Relaxed structures from a DFT study of interstitial H near the interface of amorphous La2O3 on amorphous HfO2

They can include metastable forms and reference structures, such as a clean host or a free molecule. Learned potentials proposed many of the starting structures, and made any amorphous part.

A periodic cell (HHf40La36O134, charge -1), relaxed in r2SCAN:
211
Lattice="11 0 0 0 11 0 0 0 24.8596" pbc="T T T"
La 1.976 9.17 0.098
La 1.226 4.707 0.322
O 4.434 6.157 0.312
O 8.281 2.164 0.378
Hf 9.67 7.112 0.355
O 0.59 7.359 0.87
La 7.615 10.55 0.93
O 0.712 10.825 0.893
La 4.366 1.947 1.116
O 0.323 3.029 1.512
La 7.574 4.354 1.486
O 8.873 8.518 1.461
O 5.908 8.567 1.599
O 9.499 5.628 1.736
O 2.896 8.563 2.066
O 6.004 0.599 2.264
O 3.743 3.805 2.386
La 4.04 6.027 2.876
La 0.748 0.792 2.989
O 6.378 5.718 3.059
O 3.242 0.84 3.152
La 4.56 9.793 3.241
La 0.786 7.967 3.331
O 9.482 0.147 3.415
La 7.696 7.708 3.431
O 8.153 3.46 3.55
La 10.591 4.279 3.687
O 1.573 5.869 3.743
La 7.55 1.216 4.034
La 3.444 2.796 4.55
O 9.738 7.835 4.473
O 6.644 9.459 4.511
O 1.102 10.015 4.492
O 0.956 2.583 4.555
O 3.93 8.152 4.951
O 4.272 4.947 5.069
O 5.747 2.252 5.26
La 6.601 4.503 5.317
La 9.863 10.07 5.712
O 7.323 6.671 5.814
O 9.99 4.371 5.877
O 8.487 0.925 6.217
La 2.654 10.529 6.244
La 2.635 6.452 6.36
O 0.672 7.676 6.532
La 9.606 6.573 6.643
La 5.71 8.276 6.555
O 2.803 1.95 6.772
La 0.455 2.651 6.925
O 5.078 10.514 7.096
O 0.552 10.91 7.194
La 6.572 1.252 7.45
O 1.677 4.581 7.626
O 9.072 8.806 7.654
O 6.449 3.605 7.822
O 3.069 8.783 7.79
O 4.354 5.894 7.906
La 3.927 3.541 8.248
La 0.669 8.88 8.553
O 9.614 5.986 8.957
O 5.894 8.2 9.057
O 0.38 2.483 9.351
La 4.386 10.052 9.385
O 4.553 1.442 9.498
La 7.634 4.843 9.513
O 7.387 0.196 9.551
La 8.051 8.863 9.752
La 0.644 5.027 9.871
O 1.791 7.122 9.949
La 4.074 6.673 10.011
O 2.12 10.41 9.978
La 9.666 0.968 10.191
O 2.884 4.028 10.338
O 10.233 9.662 10.337
O 8.693 3.195 10.551
La 2.113 1.547 10.652
O 5.807 4.13 11.1
La 6.232 1.835 11.299
O 7.492 6.251 11.485
O 3.939 8.616 11.6
La 1.379 8.927 11.784
O 8.395 1.107 12.197
O 0.146 1.32 12.209
O 10.842 7.32 12.239
O 3.836 1.631 12.347
O 0.927 4.585 12.335
O 7.622 9.51 12.339
O 4.383 5.902 12.363
La 3.156 3.909 12.807
Hf 6.327 5.203 12.77
La 9.62 3.219 12.881
H 9.662 5.509 12.994
La 8.676 7.595 13.053
O 7.181 3.353 13.304
O 2.053 10.684 13.306
Hf 4.175 7.695 13.372
O 2.184 7.387 13.52
O 6.035 0.784 13.606
Hf 0.57 6.1 13.645
O 6.187 7.193 13.71
Hf 8.027 10.901 13.661
Hf 3.891 0.383 13.994
Hf 0.427 0.584 14.15
O 9.867 9.868 14.171
O 4.408 9.442 14.447
O 5.21 4.394 14.47
O 9.61 1.529 14.576
O 1.385 2.258 14.654
O 10.64 4.465 14.8
Hf 6.305 2.48 14.938
O 2.382 4.997 14.889
O 7.857 5.828 14.858
O 10.285 7.189 15.001
O 4.208 2.004 15.067
O 7.639 8.968 15.449
O 4.426 7.071 15.516
O 7.496 0.778 15.685
Hf 6.549 7.119 15.752
O 2.75 10.889 15.95
O 8.082 3.336 16.05
Hf 1.147 3.7 15.998
Hf 4.107 4.905 16.112
Hf 9.381 5.4 16.12
Hf 9.713 8.864 16.061
O 0.019 0.055 16.222
Hf 3.972 9.104 16.44
O 5.144 0.018 16.514
Hf 9.314 1.426 16.655
O 5.489 2.997 16.865
O 2.949 3.429 16.91
O 0.371 5.668 16.945
O 8.694 7.181 17.05
Hf 6.855 10.256 17.056
Hf 3.79 1.529 17.176
O 10.705 2.873 17.206
O 5.926 5.569 17.21
O 2.241 8.375 17.19
O 5.771 8.444 17.257
O 8.858 10.434 17.438
Hf 1.463 10.342 17.558
O 3.334 6.035 17.658
O 10.86 8.909 17.728
Hf 7.126 3.644 17.867
O 8.762 4.873 18.042
O 1.879 1.365 18.086
O 7.946 1.817 18.217
Hf 1.423 6.623 18.297
O 3.507 10.287 18.302
O 1.435 4.499 19.025
Hf 4.848 6.25 18.963
O 6.272 10.323 19.008
O 10.147 1.021 19.202
O 4.64 1.687 19.154
Hf 0.587 2.619 19.181
Hf 8.897 6.508 19.18
O 8.483 8.494 19.228
Hf 9.871 9.986 19.335
O 6.864 6.504 19.643
O 0.954 10.247 19.572
O 10.857 6.958 19.675
O 4.468 4.561 19.848
O 7.045 3.417 19.875
Hf 4.49 10.788 19.958
O 2.714 6.647 20.115
O 4.795 7.935 20.095
Hf 6.698 8.62 20.161
O 9.946 3.299 20.324
Hf 8.457 1.842 20.359
Hf 5.275 2.84 20.796
Hf 2.439 4.677 20.83
O 8.477 10.727 20.796
O 1.732 2.601 20.864
O 3.177 9.65 21.196
O 9.071 5.85 21.298
O 10.348 9.109 21.267
O 5.756 9.947 21.428
O 0.654 5.204 21.521
Hf 1.239 9.932 21.49
O 6.722 1.673 21.648
O 4.137 1.057 21.672
O 7.573 7.936 21.817
Hf 10.821 7.017 21.943
Hf 3.62 7.633 21.853
O 3.743 3.504 22.033
Hf 10.116 4.032 22.281
O 6.132 4.232 22.317
O 9.104 2.18 22.428
O 1.544 8.111 22.446
Hf 7.366 5.936 22.51
Hf 8.573 9.561 22.548
O 2.991 5.839 22.619
O 1.093 0.435 22.695
O 5.388 6.676 22.699
Hf 2.491 2.012 22.82
Hf 5 10.699 23.139
O 0.658 3.126 23.374
O 8.404 4.383 23.436
O 9.711 8.076 23.387
Hf 7.266 2.556 23.5
Hf 4.52 4.767 23.624
O 10.614 5.737 23.676
O 4.122 8.808 23.673
O 6.708 9.426 23.856
O 9.085 10.732 23.982
O 3.364 0.566 24.14
O 6.062 0.977 24.208
O 3.084 3.384 24.381
O 7.431 6.617 24.462
La 10.486 1.438 24.581
Hf 5.695 7.739 24.67
O 5.86 3.62 24.779

A periodic cell (HHf40La36O134, charge -1), relaxed in r2SCAN:
211
Lattice="11 0 0 0 11 0 0 0 24.8596" pbc="T T T"
La 1.975 9.193 0.093
La 1.242 4.719 0.284
O 4.429 6.155 0.304
O 8.274 2.173 0.352
Hf 9.672 7.135 0.35
O 0.587 7.381 0.871
La 7.614 10.564 0.895
O 0.697 10.842 0.88
La 4.383 1.956 1.098
La 7.59 4.359 1.447
O 8.867 8.548 1.444
O 0.315 3.056 1.497
O 5.901 8.561 1.597
O 9.478 5.67 1.75
O 2.898 8.569 2.06
O 6.014 0.602 2.251
O 3.747 3.808 2.371
La 4.052 6.02 2.846
La 0.763 0.811 2.966
O 3.254 0.848 3.134
O 6.387 5.711 3.05
La 4.566 9.796 3.23
La 0.807 7.972 3.333
O 9.501 0.167 3.414
La 7.704 7.709 3.403
O 8.158 3.464 3.526
La 10.597 4.292 3.665
O 1.591 5.872 3.761
La 7.566 1.227 4.008
O 0.971 2.603 4.531
La 3.458 2.793 4.533
O 9.738 7.852 4.459
O 6.627 9.433 4.507
O 1.114 10.031 4.469
O 4.295 4.953 5.041
O 3.891 8.19 4.971
O 5.768 2.265 5.261
La 6.621 4.508 5.278
La 9.876 10.079 5.679
O 7.329 6.665 5.803
O 9.982 4.378 5.856
O 8.486 0.925 6.195
La 2.662 10.478 6.229
La 2.613 6.403 6.319
O 0.682 7.678 6.486
La 5.691 8.235 6.543
La 9.606 6.572 6.622
O 2.823 1.925 6.733
La 0.471 2.632 6.894
O 5.075 10.466 7.108
O 0.576 10.878 7.17
La 6.567 1.238 7.418
O 1.663 4.553 7.608
O 9.104 8.836 7.641
O 3.076 8.7 7.826
O 6.477 3.546 7.936
O 4.333 5.845 7.88
La 3.901 3.509 8.248
La 0.652 8.851 8.523
O 9.591 6.038 8.942
O 5.924 8.135 9.083
O 0.453 2.4 9.3
La 4.372 9.983 9.377
O 7.398 0.249 9.53
O 4.465 1.388 9.519
La 7.686 4.833 9.581
La 8.062 8.945 9.698
La 0.537 4.941 9.924
La 3.964 6.637 9.962
O 1.687 7.099 9.991
O 2.099 10.333 9.979
La 9.681 1.026 10.217
O 2.862 4.053 10.334
O 10.247 9.65 10.367
O 9.101 3.4 10.589
La 2.118 1.461 10.658
O 5.861 4.102 11.116
La 6.106 1.784 11.309
O 3.936 8.609 11.547
O 7.793 5.953 11.746
La 1.29 8.867 11.744
O 8.32 1.202 12.156
O 0.087 1.354 12.188
O 3.826 1.643 12.334
O 4.395 5.914 12.307
O 10.764 7.123 12.32
O 7.657 9.552 12.308
O 0.901 4.673 12.382
La 3.102 3.918 12.76
Hf 6.322 5.14 12.836
La 9.547 3.255 12.95
La 8.654 7.681 13.093
O 2.027 10.699 13.182
Hf 4.229 7.713 13.304
O 7.122 3.311 13.378
O 2.225 7.506 13.537
O 5.969 0.686 13.557
O 6.213 7.178 13.705
Hf 8.006 10.986 13.655
Hf 0.723 6.195 13.785
Hf 3.847 0.327 13.959
Hf 0.41 0.563 14.1
O 9.883 9.873 14.095
O 4.994 4.337 14.387
O 4.4 9.419 14.413
O 9.578 1.447 14.508
O 1.298 2.292 14.59
O 10.642 4.605 14.708
O 7.936 5.856 14.817
O 2.35 5.11 14.87
O 4.07 1.957 15.036
Hf 6.074 2.449 14.966
O 10.35 7.267 15.02
O 7.639 9.049 15.385
O 4.442 7.074 15.492
O 7.465 0.891 15.668
H 6.769 3.999 15.758
Hf 6.616 7.147 15.772
O 2.697 10.826 15.893
Hf 1.147 3.722 15.95
Hf 9.716 8.948 16.046
Hf 4.063 5.02 16.077
O 0.017 0.001 16.174
O 8.713 3.385 16.189
Hf 9.431 5.459 16.159
O 5.101 0.001 16.433
Hf 3.965 9.085 16.412
Hf 9.389 1.474 16.645
O 2.943 3.455 16.832
O 0.392 5.648 16.942
O 5.47 2.727 16.968
O 8.617 7.244 16.991
Hf 6.842 10.332 17.029
Hf 3.761 1.497 17.174
O 10.922 2.782 17.224
O 5.881 5.594 17.207
O 2.232 8.353 17.192
O 5.796 8.483 17.212
O 8.85 10.443 17.409
Hf 1.461 10.312 17.549
Hf 7.211 3.622 17.618
O 3.319 6.06 17.68
O 10.845 8.91 17.728
O 1.908 1.309 18.13
O 8.729 4.975 18.072
O 7.974 1.798 18.15
Hf 1.416 6.62 18.339
O 3.518 10.262 18.258
O 1.446 4.508 19.047
Hf 4.864 6.243 18.966
O 6.238 10.358 18.977
O 10.154 1.032 19.174
O 4.54 1.667 19.189
Hf 0.621 2.606 19.19
Hf 8.865 6.538 19.237
O 8.461 8.521 19.213
Hf 9.856 10.004 19.322
O 0.943 10.234 19.57
O 6.977 3.416 19.708
O 6.839 6.539 19.665
O 10.842 6.977 19.688
O 4.417 4.595 19.873
Hf 4.448 10.782 19.955
O 2.666 6.67 20.146
O 4.768 7.955 20.069
Hf 6.671 8.654 20.136
Hf 8.429 1.888 20.28
O 9.941 3.311 20.296
Hf 5.284 2.864 20.717
O 8.461 10.758 20.763
O 1.745 2.608 20.887
Hf 2.434 4.679 20.855
O 3.152 9.643 21.194
O 9.057 5.86 21.299
O 10.325 9.128 21.265
O 5.745 9.969 21.413
O 0.635 5.216 21.521
Hf 1.216 9.941 21.491
O 6.73 1.724 21.587
O 4.122 1.042 21.695
Hf 3.598 7.636 21.845
O 7.553 7.959 21.793
O 3.768 3.503 22.031
Hf 10.817 7.029 21.951
Hf 10.107 4.037 22.268
O 6.156 4.257 22.284
O 9.097 2.198 22.401
Hf 7.36 5.962 22.512
O 1.524 8.128 22.463
Hf 8.558 9.583 22.515
O 2.974 5.841 22.636
O 1.098 0.445 22.698
O 5.374 6.683 22.687
Hf 2.514 2.009 22.817
Hf 4.985 10.699 23.136
O 0.653 3.144 23.365
O 8.407 4.4 23.44
O 9.674 8.078 23.373
Hf 7.267 2.574 23.455
Hf 4.532 4.768 23.598
O 10.611 5.755 23.68
O 4.107 8.807 23.666
O 6.691 9.432 23.848
O 9.084 10.743 23.952
O 3.363 0.555 24.166
O 6.067 0.994 24.165
O 3.091 3.38 24.372
O 7.413 6.625 24.465
La 10.48 1.456 24.559
Hf 5.678 7.744 24.665
O 5.863 3.632 24.754

A periodic cell (HHf40La36O134, net moment 1 μB), relaxed in r2SCAN:
211
Lattice="11 0 0 0 11 0 0 0 24.8596" pbc="T T T"
La 1.974 9.152 0.103
La 1.22 4.688 0.332
O 4.428 6.154 0.3
O 8.281 2.16 0.37
Hf 9.667 7.101 0.354
O 0.588 7.342 0.869
La 7.611 10.541 0.929
O 0.709 10.809 0.891
La 4.358 1.94 1.11
O 0.315 3.011 1.514
La 7.574 4.344 1.483
O 8.872 8.505 1.463
O 5.905 8.565 1.591
O 9.501 5.614 1.731
O 2.889 8.54 2.073
O 5.996 0.593 2.262
O 3.702 3.798 2.372
La 4.024 6.01 2.86
La 0.731 0.778 2.989
O 3.228 0.824 3.147
O 6.362 5.708 3.056
La 4.55 9.783 3.239
La 0.769 7.955 3.33
O 9.463 0.131 3.418
La 7.686 7.697 3.429
O 8.142 3.454 3.554
La 10.582 4.262 3.697
O 1.557 5.863 3.767
La 7.537 1.21 4.033
La 3.427 2.775 4.543
O 9.723 7.821 4.485
O 6.619 9.432 4.516
O 1.071 10.004 4.501
O 0.942 2.565 4.566
O 3.885 8.171 4.979
O 4.254 4.934 5.056
O 5.732 2.241 5.267
La 6.58 4.496 5.305
La 9.844 10.055 5.712
O 7.31 6.656 5.827
O 9.986 4.355 5.89
O 8.459 0.897 6.22
La 2.631 10.501 6.242
La 2.608 6.422 6.338
O 0.657 7.652 6.543
La 5.681 8.257 6.55
La 9.594 6.551 6.646
O 2.787 1.937 6.771
La 0.448 2.639 6.943
O 5.048 10.495 7.103
O 0.527 10.889 7.217
La 6.549 1.226 7.447
O 1.666 4.565 7.657
O 9.088 8.789 7.697
O 6.437 3.585 7.835
O 3.027 8.775 7.824
O 4.334 5.883 7.896
La 3.901 3.521 8.242
La 0.638 8.857 8.553
O 9.615 5.93 8.966
O 5.86 8.195 9.055
O 0.4 2.449 9.389
La 4.347 10.041 9.386
O 4.536 1.433 9.513
La 7.65 4.776 9.478
O 7.389 0.183 9.568
La 8.015 8.819 9.758
La 0.643 5.014 9.915
La 4.064 6.665 9.995
O 1.76 7.128 10.014
O 2.06 10.38 10.028
La 9.673 0.905 10.184
O 2.913 4.066 10.357
O 10.215 9.546 10.445
O 8.716 3.131 10.528
La 2.105 1.507 10.703
O 5.896 4.146 11.146
La 6.244 1.816 11.296
O 7.448 6.439 11.385
O 3.941 8.62 11.581
La 1.328 8.866 11.779
H 8.503 5.332 12.073
O 8.405 1.103 12.199
O 0.115 1.298 12.217
O 3.866 1.644 12.347
O 10.802 7.068 12.329
O 0.956 4.614 12.404
O 4.446 5.925 12.364
O 7.617 9.526 12.383
La 3.205 3.931 12.761
Hf 6.401 5.204 12.816
La 9.636 3.162 12.866
La 8.708 7.702 13.095
O 7.215 3.327 13.338
Hf 4.248 7.73 13.344
O 2.062 10.695 13.257
O 6.046 0.79 13.617
O 2.24 7.466 13.567
O 6.246 7.217 13.709
Hf 8.035 10.937 13.695
Hf 0.748 6.138 13.795
Hf 3.893 0.395 13.988
O 9.893 9.852 14.134
Hf 0.437 0.551 14.152
O 4.441 9.463 14.435
O 5.251 4.42 14.451
O 9.608 1.502 14.584
O 1.357 2.257 14.625
O 10.6 4.536 14.71
O 7.92 5.845 14.79
Hf 6.309 2.479 14.95
O 2.402 5.017 14.87
O 10.339 7.224 15.018
O 4.209 2.023 15.059
O 7.67 8.987 15.438
O 4.464 7.076 15.495
O 7.5 0.797 15.699
Hf 6.582 7.13 15.756
O 2.741 10.887 15.925
Hf 1.141 3.697 15.957
O 8.084 3.356 16.065
Hf 4.138 4.896 16.111
Hf 9.387 5.403 16.132
Hf 9.739 8.896 16.076
O 0.009 10.997 16.208
Hf 3.975 9.105 16.419
O 5.14 0.036 16.507
Hf 9.311 1.431 16.696
O 5.464 3.043 16.862
O 2.92 3.432 16.871
O 0.397 5.652 16.886
O 8.682 7.174 17.026
Hf 6.849 10.27 17.06
Hf 3.781 1.534 17.17
O 10.703 2.901 17.162
O 5.949 5.582 17.195
O 2.247 8.368 17.171
O 5.783 8.459 17.231
O 8.852 10.423 17.436
O 3.348 6.026 17.63
Hf 1.469 10.33 17.563
O 10.87 8.899 17.75
Hf 7.118 3.666 17.874
O 1.872 1.366 18.055
O 8.776 4.874 18.054
O 7.899 1.814 18.206
Hf 1.429 6.6 18.288
O 3.507 10.285 18.285
O 1.433 4.503 19.003
Hf 4.841 6.251 18.962
O 6.274 10.321 19.005
O 10.125 1.039 19.087
O 4.635 1.685 19.139
Hf 0.593 2.624 19.163
Hf 8.898 6.505 19.198
O 8.486 8.492 19.222
Hf 9.866 9.996 19.332
O 6.855 6.502 19.632
O 0.942 10.293 19.577
O 10.866 6.934 19.654
O 4.471 4.553 19.83
O 7.052 3.426 19.878
Hf 4.488 10.785 19.952
O 2.726 6.637 20.083
O 4.792 7.939 20.084
Hf 6.697 8.612 20.156
O 9.958 3.278 20.315
Hf 8.451 1.848 20.352
O 1.734 2.598 20.838
Hf 5.274 2.836 20.791
Hf 2.442 4.673 20.821
O 8.509 10.746 20.792
O 3.172 9.645 21.178
O 9.071 5.844 21.288
O 10.352 9.091 21.251
O 5.759 9.944 21.419
O 0.655 5.194 21.507
Hf 1.238 9.927 21.486
O 6.723 1.668 21.634
O 4.138 1.052 21.66
O 7.579 7.931 21.806
Hf 10.828 7.008 21.945
Hf 3.626 7.634 21.851
O 3.74 3.497 22.021
Hf 10.12 4.023 22.279
O 6.128 4.227 22.311
O 9.1 2.178 22.417
O 1.55 8.101 22.437
Hf 7.365 5.929 22.508
Hf 8.58 9.554 22.546
O 2.999 5.835 22.59
O 1.09 0.431 22.686
O 5.391 6.675 22.69
Hf 2.49 2.006 22.812
Hf 5.003 10.696 23.132
O 0.657 3.116 23.366
O 8.404 4.379 23.429
O 9.718 8.073 23.385
Hf 7.265 2.551 23.497
Hf 4.517 4.76 23.62
O 10.616 5.73 23.666
O 4.121 8.804 23.66
O 6.71 9.42 23.846
O 9.083 10.725 23.979
O 3.364 0.566 24.127
O 6.063 0.972 24.201
O 3.081 3.38 24.369
O 7.432 6.612 24.457
La 10.487 1.425 24.577
Hf 5.696 7.735 24.663
O 5.857 3.615 24.775

A periodic cell (HHf40La36O134, charge +1), relaxed in r2SCAN:
211
Lattice="11 0 0 0 11 0 0 0 24.8596" pbc="T T T"
La 1.987 9.145 0.113
La 1.222 4.677 0.341
O 4.423 6.155 0.301
O 8.276 2.159 0.379
Hf 9.68 7.104 0.361
O 0.599 7.342 0.878
La 7.614 10.532 0.929
O 0.719 10.805 0.883
La 4.366 1.931 1.105
O 0.306 3.007 1.521
La 7.596 4.349 1.458
O 8.876 8.503 1.47
O 5.912 8.559 1.597
O 9.514 5.62 1.741
O 2.902 8.52 2.087
O 6.006 0.578 2.273
O 3.681 3.792 2.361
La 4.026 5.99 2.843
La 0.747 0.772 2.975
O 3.239 0.814 3.125
O 6.369 5.692 3.06
La 4.561 9.772 3.247
La 0.785 7.944 3.337
O 9.475 0.114 3.397
La 7.694 7.685 3.423
O 8.159 3.462 3.544
La 10.586 4.263 3.708
O 1.566 5.854 3.801
La 7.574 1.224 4.001
La 3.439 2.748 4.53
O 9.724 7.803 4.492
O 6.6 9.374 4.545
O 1.089 9.999 4.49
O 0.949 2.562 4.555
O 4.266 4.922 5.038
O 3.842 8.195 5.032
O 5.752 2.222 5.256
La 6.589 4.479 5.262
La 9.865 10.047 5.689
O 9.981 4.342 5.917
O 7.318 6.607 5.858
O 8.493 0.903 6.193
La 2.644 10.404 6.248
La 2.593 6.362 6.318
O 0.676 7.649 6.528
La 9.598 6.549 6.641
La 5.668 8.183 6.567
O 2.806 1.886 6.737
La 0.46 2.56 6.907
O 5.046 10.413 7.146
O 0.559 10.839 7.202
La 6.558 1.159 7.392
O 1.636 4.518 7.663
O 9.087 8.821 7.663
O 6.444 3.465 7.921
O 4.328 5.786 7.896
O 3.061 8.641 7.899
La 3.861 3.454 8.246
La 0.644 8.814 8.556
O 9.528 6.07 9.015
O 5.916 8.09 9.125
O 0.487 2.348 9.342
La 7.641 4.745 9.415
La 4.36 9.944 9.41
O 7.417 0.251 9.546
O 4.466 1.368 9.576
La 8.061 8.886 9.693
La 0.538 4.891 9.891
La 3.929 6.597 9.965
O 2.079 10.304 10.035
O 1.649 7.072 10.052
La 9.694 0.974 10.2
O 2.891 4.061 10.375
O 10.227 9.614 10.428
O 9.14 3.46 10.548
La 2.133 1.421 10.729
O 5.992 4.181 11.136
La 6.13 1.803 11.293
H 8.886 5.931 11.429
O 3.901 8.571 11.561
O 7.954 6.068 11.668
La 1.28 8.848 11.775
O 8.358 1.247 12.143
O 0.093 1.306 12.237
O 3.871 1.667 12.379
O 0.897 4.628 12.418
O 4.439 5.884 12.363
O 10.683 7.042 12.361
O 7.635 9.632 12.365
La 3.121 3.931 12.781
La 9.685 3.215 12.895
Hf 6.373 5.175 12.892
La 8.676 7.845 13.22
O 2.059 10.729 13.227
Hf 4.221 7.707 13.319
O 7.237 3.364 13.382
O 2.206 7.459 13.546
O 6.044 0.822 13.619
O 6.252 7.21 13.633
Hf 8.056 0.065 13.661
Hf 0.699 6.161 13.816
Hf 3.887 0.393 14.016
O 9.873 9.895 14.146
Hf 0.444 0.566 14.172
O 4.414 9.445 14.411
O 5.234 4.409 14.46
O 9.594 1.508 14.578
O 1.321 2.299 14.626
O 10.578 4.571 14.739
O 7.898 5.857 14.81
O 2.379 5.034 14.884
Hf 6.298 2.495 14.976
O 4.192 2.033 15.076
O 10.334 7.272 15.05
O 4.464 7.063 15.46
O 7.654 8.968 15.458
O 7.49 0.807 15.697
Hf 6.551 7.13 15.762
O 2.706 10.89 15.901
Hf 1.122 3.724 15.99
O 8.067 3.364 16.09
Hf 4.116 4.897 16.128
Hf 9.735 8.938 16.119
Hf 9.365 5.424 16.169
O 10.987 10.995 16.222
Hf 3.947 9.108 16.404
O 5.114 0.03 16.464
Hf 9.286 1.447 16.724
O 5.447 3.055 16.875
O 2.905 3.439 16.883
O 0.379 5.664 16.903
Hf 6.823 10.269 17.047
O 8.68 7.185 17.058
Hf 3.77 1.54 17.18
O 10.681 2.913 17.17
O 5.936 5.593 17.189
O 2.23 8.378 17.175
O 5.747 8.459 17.219
O 8.822 10.427 17.448
O 3.34 6.044 17.623
Hf 1.457 10.344 17.58
O 10.864 8.915 17.782
Hf 7.099 3.68 17.898
O 1.858 1.379 18.046
O 8.763 4.878 18.078
O 7.869 1.821 18.216
Hf 1.417 6.607 18.306
O 3.498 10.31 18.266
O 1.424 4.507 19.003
Hf 4.825 6.261 18.971
O 6.256 10.315 18.991
O 10.104 1.051 19.061
O 4.631 1.687 19.138
Hf 0.582 2.63 19.174
Hf 8.89 6.513 19.22
O 8.484 8.5 19.241
Hf 9.854 10.012 19.353
O 6.841 6.51 19.623
O 0.932 10.329 19.593
O 10.863 6.939 19.668
O 4.468 4.552 19.823
O 7.05 3.435 19.897
Hf 4.478 10.786 19.954
O 2.726 6.635 20.079
O 4.782 7.946 20.092
Hf 6.689 8.616 20.161
O 9.954 3.277 20.325
Hf 8.44 1.856 20.364
O 1.731 2.601 20.839
Hf 5.266 2.838 20.799
Hf 2.438 4.674 20.825
O 8.504 10.758 20.802
O 3.165 9.646 21.171
O 9.066 5.843 21.3
O 10.349 9.098 21.259
O 5.757 9.954 21.414
O 0.651 5.194 21.511
Hf 1.233 9.932 21.497
O 6.713 1.668 21.641
O 4.133 1.054 21.657
O 7.571 7.928 21.808
Hf 3.624 7.638 21.861
O 3.736 3.5 22.023
Hf 10.829 7.009 21.956
Hf 10.117 4.026 22.292
O 6.126 4.226 22.319
O 9.091 2.183 22.423
O 1.548 8.104 22.445
Hf 7.363 5.929 22.523
O 2.997 5.836 22.587
Hf 8.575 9.551 22.551
O 1.087 0.437 22.693
O 5.39 6.675 22.697
Hf 2.487 2.006 22.816
Hf 5.004 10.7 23.133
O 0.654 3.116 23.372
O 8.403 4.379 23.449
O 9.711 8.07 23.389
Hf 7.26 2.549 23.502
Hf 4.514 4.76 23.623
O 10.619 5.73 23.673
O 4.122 8.807 23.658
O 6.707 9.418 23.845
O 9.081 10.724 23.98
O 3.367 0.566 24.125
O 6.062 0.971 24.208
O 3.081 3.375 24.37
O 7.429 6.611 24.471
La 10.484 1.421 24.581
Hf 5.695 7.735 24.667
O 5.855 3.618 24.781
